First-principles data

- Cs₃CdCl₅ in I4/mcm, #140: r2SCAN+rVV10 n(Cs 5p) per atom summed over filled states 6.0, cesium 5p band centre (filled states only, valence band top at zero) -6.35 eV, n(Cd 4d) per atom summed over filled states 10, cadmium 4d band centre (filled states only, valence band top at zero) -7.11 eV, n(Cl 3p) per atom summed over filled states 5.7, chlorine 3p band centre (filled states only, valence band top at zero) -1.34 eV
- Sc4RhBi in P21/m: DFT (r2SCAN) n(Sc 3d) per atom summed over filled states 1.8, occupied Sc 3d band center relative to the Fermi level -1.71 eV, n(Rh 4d) per atom summed over filled states 8.4, occupied Rh 4d band center relative to the Fermi level -3.05 eV, n(Bi 6s) per atom summed over filled states 1.7, occupied Bi 6s band center relative to the Fermi level -11.62 eV
- RhInSn₃ in C2/m, #12: DFT (r2SCAN) ε2^inter(3 eV) 16, ε2^inter(5 eV) 6.5
- YAg2SnS4 in I-4m2: DFT (r2SCAN) unscreened Drude ħω_p 3.38 eV, minimum unscreened plasma energy over polarizations 1.63 eV, lowest-energy plasmon 1.34 eV, interband absorption edge 0.62 eV, transparency window width above the plasmon energy 0.00 eV, solar absorptance at zero transmittance 68 %
- ScMn₂B₂ in I4/mmm, #139: DFT (r2SCAN) density of electronic states at εF 0.39 per eV per atom
- VMnB₂ in Pnma, #62: DFT (r2SCAN) mean Bader effective charge QB of V 1.26 e, mean Bader effective charge QB of Mn 0.33 e, mean Bader effective charge QB of B -0.80 e
- ScMnPd₂ in P4/mmm, #123: r2SCAN + spin-orbit coupling magnetocrystalline anisotropy energy per unit volume 0.89 MJ/m³, magnetocrystalline anisotropy (MCA) 0.36 meV per magnetic atom
- Ca3Mg3Zn2 in P-62m: DFT (r2SCAN) absorption cross section per particle volume (C_abs/V) for a small sphere immersed in water, 400 to 700 nm 31 μm²/μm³, absorption cross section per particle volume (C_abs/V) for a small sphere immersed in water, 700 to 1350 nm 3.8 μm²/μm³
- CaGe₂O₅ in Pbam, #55: DFT (r2SCAN) Vzz(Ca) -2.06 ×10²¹ V/m², calcium electric field gradient (EFG) asymmetry parameter 0.65, magnitude of CQ(Ca) 2.03 MHz, highest Ca NQR frequency 0.416 MHz
- GaPoI in Pnnm: r2SCAN+rVV10 E_above_hull 0.0 meV/atom, crystal binding energy relative to isolated atoms 2.71 eV/atom, D_calc 6.29 g/cm3, energy of formation including the spin-orbit interaction -0.345 eV/atom
- CaAgGa in P6̄m2, #187: DFT (r2SCAN) Vzz(Ga) 10.8 ×10²¹ V/m², gallium electric field gradient (EFG) asymmetry parameter 0.00, magnitude of CQ(Ga) 44.6 MHz, highest Ga NQR frequency 22.3 MHz
- AgSc(SeO3)2 in Pnma: DFT (r2SCAN) conduction-band density-of-states effective mass 5.2 m₀, 300 K effective density of conduction-band states NC 3e+20 cm^-3, ΔE to next CB 0.00 eV, effective mass (holes) 5.6 m₀, hole density-of-states effective mass 11 m₀, NV (300 K) 8.6e+20 cm^-3
- Y5Pd4Zn in P4/mmm: DFT (r2SCAN) R at λ = 450 nm 33 %, R at λ = 550 nm 48 %, R at λ = 633 nm 57 %, R at λ = 650 nm 58 %
- SrPtSn4 in Cmcm: DFT (r2SCAN) Sr-4d N(EF) per eV per Sr atom 0.27, Pt-5d N(EF) per eV per Pt atom 0.24, Sn-5s N(EF) per eV per Sn atom 0.087, Sn-5p N(EF) per eV per Sn atom 0.39
- K₂BaBe₂H₈ in R3̄m, #166: DFT (r2SCAN) conduction-band density-of-states effective mass 1.4 m₀, 300 K effective density of conduction-band states NC 4.3e+19 cm^-3, ΔE to next CB 1.37 eV, effective mass (holes) 3.1 m₀, hole density-of-states effective mass 4.9 m₀, NV (300 K) 2.7e+20 cm^-3
- Y₃Ni₃Ga in Cmcm, #63: DFT (r2SCAN) mean Bader effective charge QB of Y 1.49 e, mean Bader effective charge QB of Ni -1.25 e, mean Bader effective charge QB of Ga -0.71 e
- inverse Heusler Mn₂CoSi: DFT (r2SCAN) unscreened plasma frequency 3.00 eV, vF,rms 2.91 ×10⁵ m/s, ρλ 16.9 ×10⁻¹⁶ Ω m², current spin polarisation P 100 %
- BaCa₂Mg₂Sn₂ in R3̄m, #166: DFT (r2SCAN) density of electronic states at εF 0.20 per eV per atom
- La₃SbS₂ in Immm, #71: r2SCAN+rVV10 La-5d N(EF) per eV per La atom 0.67, La-4f N(EF) per eV per La atom 0.15, Sb-5s N(EF) per eV per Sb atom 0.003, Sb-5p N(EF) per eV per Sb atom 0.12, S-3p N(EF) per eV per S atom 0.050
- Nb₉Ni₄Ge in I4/mcm, #140: DFT (r2SCAN) real part ε1 of the complex permittivity for 633 nm light -5.6, imaginary part of the dielectric function at 633 nm 30
- La4PtGa3 in Pmm2: DFT (r2SCAN) computed band gap with SOC 0.00 eV
- Nb5Pd2 in I4/mmm: DFT (r2SCAN) mean Bader effective charge QB of Nb 0.31 e, mean Bader effective charge QB of Pd -0.78 e
- AgAu2Cd4 in R-3m: DFT (r2SCAN) ρλ product along the least favorable axis 14.8 ×10⁻¹⁶ Ω m²
- CsBaInCl6 in P-31c: r2SCAN+rVV10 E_form -2.13 eV/atom